With B3LYP-D4/C-PCM with no outer waters, we obtain for aqueous-phase [Ba(C₃H₂O₄)(H₂O)₆] (distorted dodecahedral, singlet, ligand bound by 2 carboxyl O; ligand, in any protonation state: malonate) a shortest bond length from Ba to the ligand's carboxyl O of 2.712 Å, a longest bond length from Ba to the ligand's carboxyl O of 2.890 Å, a shortest bond length from Ba to water of 2.798 Å and a longest bond length from Ba to water of 2.899 Å.